Simulation summary

Pd3Pt3Ag2 (C2/m) was studied in DFT-PBEsol, where its electronic density of states near the Fermi level (within about 0.4 eV) equals 0.990 states/eV per atom, its VRH shear modulus G equals 68.06 GPa, its VRH-averaged elastic modulus E equals 184.4 GPa, its highest zone-center phonon frequency of the computed cell equals 228.8 cm-1, its isotropic Poisson ratio (VRH) equals 0.354 and its longitudinal sound speed in the polycrystalline material equals 4.431 km s⁻¹.

Cd2InBi (P4/mmm) was studied in r²SCAN+D3(BJ)-ATM, where its electronic density of states near the Fermi level (within about 0.4 eV) equals 0.435 states/eV per atom.

TiNbB4 (Pmmm) (1 + 1 superlattice) was studied in DFT (LDA), where its electronic density of states near the Fermi level (within about 0.4 eV) equals 0.256 states/eV per atom.

TiMoGeC3 (P3m1) was studied in DFT-PBEsol, where its electronic density of states near the Fermi level (within about 0.4 eV) equals 0.189 states/eV per atom, its VRH shear modulus G equals 66.60 GPa, its VRH-averaged elastic modulus E equals 178.7 GPa, its elastic tensor component C11 equals 312.7 GPa, its elastic tensor component C12 equals 170.7 GPa and its elastic tensor component C13 equals 125.6 GPa.

MnCu2Al3 (Cmmm) was studied in DFT-r2SCAN, where its electronic density of states near the Fermi level (within about 0.4 eV) equals 0.321 states/eV per atom, its highest zone-center phonon frequency of the computed cell equals 352.6 cm-1 and its maximum atom-resolved spin moment equals 2.651 μB.

Within r²SCAN+D3(BJ)+SOC, In6N3PAs2 (P31m) is found to have an electronic density of states near the Fermi level (within about 0.4 eV) of 0.122 states/eV per atom.

Within DFT-HSE06, Ta3P5 (Cmcm) is found to have an electronic density of states near the Fermi level (within about 0.4 eV) of 0.438 states/eV per atom.

In3AlN2Sb2 (Cm) was studied in DFT-PBEsol, where its electronic density of states near the Fermi level (within about 0.4 eV) equals 0.219 states/eV per atom and its highest zone-center phonon frequency of the computed cell equals 672.2 cm-1.

MgHfNi2 (Immm) was studied in DFT-r2SCAN, where its electronic density of states near the Fermi level (within about 0.4 eV) equals 0.653 states/eV per atom and its highest zone-center phonon frequency of the computed cell equals 305.7 cm-1.

RuIr3 (Fmmm) was studied in DFT-PBEsol, where its electronic density of states near the Fermi level (within about 0.4 eV) equals 0.922 states/eV per atom.

Cu2HgSnSeS2Te (Cm) was studied in DFT-PBEsol, where its electronic density of states near the Fermi level (within about 0.4 eV) equals 0.160 states/eV per atom, its VRH shear modulus G equals 21.25 GPa, its VRH-averaged elastic modulus E equals 57.39 GPa, its highest zone-center phonon frequency of the computed cell equals 293.2 cm-1, its formation energy referenced to the Cm phases of Cu2HgSnSe3Te and Cu2HgSnS3Te equals 8.032 meV atom⁻¹ and its isotropic Poisson ratio (VRH) equals 0.350.

Within DFT-PBEsol, Sr2CaIn3Bi6 (C2/m) (+3% shear strain between [001] and [010]) is found to have an electronic density of states near the Fermi level (within about 0.4 eV) of 0.459 states/eV per atom, a strain energy per atom of 1.417 meV atom⁻¹ and a shearing stress of 0.471 GPa.

Within DFT-PBEsol, Y2CS (R-3m) is found to have an electronic density of states near the Fermi level (within about 0.4 eV) of 0.196 states/eV per atom.

NiRh3Al8 (Pm-3m) was studied in DFT-r2SCAN, where its electronic density of states near the Fermi level (within about 0.4 eV) equals 0.433 states/eV per atom.

LiPt2Au9 (P-3m1) was studied in DFT-PBEsol, where its electronic density of states near the Fermi level (within about 0.4 eV) equals 0.345 states/eV per atom.

Within BEEF-vdW, TaMo3Se7Te (P3m1) is found to have an electronic density of states near the Fermi level (within about 0.4 eV) of 0.299 states/eV per atom.

Ta4Nb7Mo (I4/mmm) was studied in WC+SOC, where its electronic density of states near the Fermi level (within about 0.4 eV) equals 1.256 states/eV per atom.

Within DFT-HSE06, ordered Zr2.5Ti0.5Sn (I4/mmm) is found to have an electronic density of states near the Fermi level (within about 0.4 eV) of 0.912 states/eV per atom, a VRH shear modulus G of 49.60 GPa, a VRH-averaged elastic modulus E of 129.1 GPa, a highest zone-center phonon frequency of the computed cell of 198.7 cm-1, a formation energy referenced to the Pm-3m phases of Ti3Sn and Zr3Sn of 20.93 meV atom⁻¹ and an isotropic Poisson ratio (VRH) of 0.301.

Within DFT-r2SCAN, BeCuAgGeTe4 (I-4) is found to have an electronic density of states near the Fermi level (within about 0.4 eV) of 0.231 states/eV per atom, a highest zone-center phonon frequency of the computed cell of 435.9 cm-1 and a formation energy referenced to the I-42m phases of BeCu2GeTe4 and BeAg2GeTe4 of 7.055 meV atom⁻¹.

Within optB88-vdW, Sc3RuLi2 (P4/mmm) is found to have an electronic density of states near the Fermi level (within about 0.4 eV) of 0.957 states/eV per atom and a maximum atom-resolved spin moment of 0.000 μB.

Within WC, GaAl5N5P (P3m1) (+3% biaxial strain in the (0001) plane, other dimensions held) is found to have an electronic density of states near the Fermi level (within about 0.4 eV) of 0.061 states/eV per atom.

Ba2Ga3Si (P6/mmm) (-1% biaxial strain in the (11-20) plane) was studied in rSCAN, where its electronic density of states near the Fermi level (within about 0.4 eV) equals 0.435 states/eV per atom.

Within DFT-r2SCAN, Ru3ZnSi2 (P4/mmm) is found to have an electronic density of states near the Fermi level (within about 0.4 eV) of 0.527 states/eV per atom.

ordered VTe1.75Se0.25 (P3m1) was studied in HSE06+D3(BJ) (remark: doubtful: the cells may differ in a second way, such as a distortion that only some of them made, so their differences needn't come from the stated change), where its electronic density of states near the Fermi level (within about 0.4 eV) equals 0.287 states/eV per atom.